Simulation summary

Compound	Case	Functional	Remark	Result
reaction Co(iPr-dad)2* → Co(CH3CH(CH3)NCHCNCH(CH3)CH3)(iPr-dad)* + H* on Si-terminated CoSi2(111) precovered with 4.0 CH3 per nm²	1.49 nm² cell, iPr-dad: 1,4-diisopropyl-1,4-diazabutadiene	optB88-vdW//rev-vdW-DF2	the same calculation in rev-vdW-DF2 missed its lab check on clean surfaces' barriers; the layer rearranges into a higher form than its reference, and a lower one may exist; any barrier to entering the layer is left out	energy of the activated complex relative to the reactant in the gas phase -0.53 eV
vitreous SnO$_2$	reaction Sn-O + HBr → Sn-Br + H-O of one molecule with one Sn-O bond, search over bonds of this kind, lowest result	PBE0-D3(BJ) on r2SCAN+rVV10 geometries	the same calculation in r2SCAN+rVV10 missed its lab check on reaction energies; a learned potential made the glass; the search is unsure in glasses with a metal; includes a lasting rearrangement of the glass	reaction energy relative to the gas-phase molecule and the pristine glass (negative = exothermic) -0.21 eV